Compound	Symmetry	Case	observed	Theory	Remark	Result
WSSe	P3m1	+1.5% biaxial strain in the (0001) plane, other dimensions held	-	HSE06+D3	-	mean nearest-neighbor separation 2.458 Å; minimum first-shell distance around S 2.409 Å; maximum distance from S to its first-shell neighbors 2.416 Å
TaNbMo14	Cmmm	-	-	PBEsol	-	average DOS within approximately ±0.4 eV of the Fermi level 0.577 states/eV per atom
Pb3ZrHf2O9	Cm	-	-	LDA	-	calculated smallest direct gap 2.931 eV
4H-silicon carbide	P63mc	+1.5% shear, axes [1-100] and [11-20]	-	HSE06	-	mean nearest-neighbor separation 1.875 Å; minimum first-shell distance around Si 1.874 Å; maximum distance from Si to its first-shell neighbors 1.890 Å
Ta7W	Cmmm	-	-	PET-MAD-S 1.6 (machine-learned potential)	-	G_VRH 41.93 GPa; isotropic Young's modulus in the Voigt–Reuss–Hill (VRH) scheme 114.7 GPa; Poisson's ratio ν_H in the Hill approximation 0.368; polycrystalline longitudinal elastic wave velocity v_l 3.447 km s⁻¹; isotropic aggregate V_S 1.575 km s⁻¹; θ_D from elastic constants 202.4 K
Fe2CoNi9	P4/mmm	-	-	SCAN+rVV10	doubtful: it includes the strain energy of another functional's geometry	E_form -0.1 eV atom⁻¹
TiGeO4	I-4	in the SiGeO4 lattice	-	PBEsol	-	calculated VBM–CBM gap 4.0 eV
PbCu2SiTe4	I222	-	-	r²SCAN	-	average volume per atom 29 Å^3/atom
Mn2Ag2AsS6	C2/m	(100)-layered antiferromagnetic order	-	OFR2	doubtful: it includes the strain energy of another functional's geometry	energy relative to the FM-initialized state -93.40 meV per Mn atom
PbWO3	Cmmm	-	-	SevenNet-0 (machine-learned potential)	-	compression modulus 154 GPa
Hf4N	Cmce	under an applied pressure of 5 GPa	-	MS-PBEl	-	average DOS within approximately ±0.2 eV of the Fermi level 0.574 states/eV per atom
WReS2Te2	Cm	-	-	LDA	-	average DOS within approximately ±0.4 eV of the Fermi level 0.203 states/eV per atom
Ag2ScGaS4	I-42m	-	-	CAM-B3LYP	-	calculated VBM–CBM gap 5.3 eV
indium beta-alumina (InAl11O17)	-	under biaxial strain of +1% in the (10-10) plane	-	r²SCAN	-	calculated VBM–CBM gap 4.1 eV
Co5Ga6	Immm	uniaxial strain ∥ [100]: +1%	-	PET-OMat-S (machine-learned potential)	-	E_strain 0.787 meV atom⁻¹; stress along the uniaxial loading direction (positive for tension) 1.969 GPa
InCuGeS3	Ama2	in the InCuSnS3 lattice	-	optB88-vdW	-	calculated VBM–CBM gap 0.8 eV
YInRu2O7	Imma	-	-	optB88-vdW	not the ground state; doubtful: it includes the strain energy of another functional's geometry	E_form -1.8 eV atom⁻¹
FeCo3Cd4	P4/mmm	-	-	PBEsol+SOC	-	total magnetic moment per atom 0.7 μ_B/atom
CdTl4P4Se	R3m	-	-	BEEF-vdW	-	calculated VBM–CBM gap 0.0 eV
Co2B	I4/mcm	at 2.5 GPa	Co2B (I4/mcm) at ambient pressure: band gap = 0 eV (a metal, no gap)	HSE12s	doubtful: the cell isn't fully relaxed	calculated VBM–CBM gap 0.0 eV
IrNi3Cu4	I4/mmm	under an applied pressure of 15 GPa	-	HSE06	-	calculated VBM–CBM gap 0.0 eV
Y2FeNiGe4	Amm2	-	-	HSE06	without LO-TO splitting	ω_max(Γ) 330 1/cm
Cs2PoI6	Fm-3m	-	-	PBEsol	without LO-TO splitting	ω_max(Γ) 141 1/cm
Zr4FeNi	I422	-	-	mBEEF	-	E_form -0.2 eV atom⁻¹
Ru2AgCu4	R3m	(0001) in-plane biaxial strain of +2.25%, no out-of-plane cell relaxation	-	r²SCAN	-	mean nearest-neighbor separation 2.593 Å; minimum first-shell distance around Ru 2.627 Å; maximum distance from Ru to its first-shell neighbors 2.920 Å
MnPt4CoNi3	Imm2	(001) in-plane biaxial strain of +3%, no out-of-plane cell relaxation	-	PBEsol	-	mean nearest-neighbor separation 2.590 Å; minimum first-shell distance around Ni 2.476 Å; maximum distance from Ni to its first-shell neighbors 2.819 Å
Nb2C (diniobium carbide)	P-3m1	-	Nb2C (α, orthorhombic): formation enthalpy = -191.5 kJ/mol	r2SCAN+D3(BJ)-ATM	-	E_form -0.6 eV atom⁻¹
L10 AuCu	-	under biaxial strain of -3% in the (100) plane	-	r2SCAN+SOC	-	average DOS within approximately ±0.2 eV of the Fermi level 0.259 states/eV per atom; mean Fermi speed 11.63 10⁵ m/s; average in-plane normal stress (+ tensile, − compressive) -1.147 GPa
Zn3CuS4	P-43m	uniaxial [111] strain of +3%, laterally clamped	-	v2-sregTM	-	average DOS within approximately ±0.2 eV of the Fermi level 0.659 states/eV per atom
Cu2ZnSnS4 (CZTS)	Ama2	-	-	r²SCAN	-	maximum distance from S to its first-shell neighbors 2.526 Å
Hf3Pt2PdAl3	P-62m	-	-	r²SCAN	-	E_form -1.0 eV atom⁻¹
GdOH	R-3m	-	-	WC	-	total magnetic moment per atom 2.3 μ_B/atom